crystal	space group	case	theory	remark	vacuum work function [eV]
Sc4NS	C2/m	(010) surface, 5.0 Å film	DFT (r2SCAN)	-	3.1
BaSr2FeO5	-	(010)-oriented slab, about 12 Å thick (on the ordered crystal's own axes)	HSE12	doubtful: this k-mesh is coarse for a metal	4.6